DFT-r2SCAN run on RhCoTi2Sb2 [Pm] finished: nearest neighbours (Ti–Co) = 2.50 Å, nearest neighbours (Co–Sb) = 2.53 Å, nearest neighbours (Ti–Rh) = 2.59 Å, nearest neighbours (Rh–Sb) = 2.62 Å
r2SCAN+rVV10 run on Sn2Cs3I9 [P-3m1] finished: reflectance (450 nm) = 17 %, reflectance (550 nm) = 13 %, reflectance (633 nm) = 11 %, reflectance (650 nm) = 12 %
DFT-r2SCAN run on PuPtBaO6 [P-31c] finished: other spins edge below the valence band top = 0.23 eV, other spins edge above the conduction band bottom = 0.63 eV
DFT-r2SCAN run on MnTaP [P-62m] finished: interband ε2 (3 eV) = 17, interband ε2 (5 eV) = 9.4
DFT-r2SCAN run on Co9FeNb2 [P4/mmm] finished: electrons per atom (filled shells, Nb 4d) = 4.4, band centre from the Fermi level (filled shells, Nb 4d) = -3.35 eV, electrons per atom (filled shells, Fe 3d) = 6.7, band centre from the Fermi level (filled shells, Fe 3d) = -3.04 eV, electrons per atom (filled shells, Co 3d) = 7.8, band centre from the Fermi level (filled shells, Co 3d) = -2.35 eV
DFT-r2SCAN run on NH4ZnBP2O8 [P-1] finished: r2SCAN gap without the coupling = 5.66 eV
DFT-r2SCAN run on SnTiS2 [R-3m], 119Sn Mössbauer spectrum finished: isomer shift against CaSnO3 or SnO2 (Sn) = 3.08 mm/s, quadrupole splitting (Sn) = -1.29 mm/s, field gradient Vzz (Sn) = 15.5 ×10²¹ V/m², field gradient's asymmetry (Sn) = 0.00
DFT-r2SCAN run on NiZr6Te2 [P-62m] finished: permittivity at 633 nm (ε1) = 2.9, permittivity at 633 nm (ε2) = 21